Computed values

We ran PBEsol on La$_3$YO$_6$ (space group Cm, monoclinic) (-2% biaxial strain in the (001) plane) and found that its volume per atom is 14.8 Å³/atom.
When a two-dimensional crystal of ordered Al$_{0.625}$Ga$_{0.375}$Te$_{0.5}$Se$_{0.5}$ (-1.6% biaxial strain in its plane) is calculated with HSE06@PBE, the calculated band gap is 1.74 eV.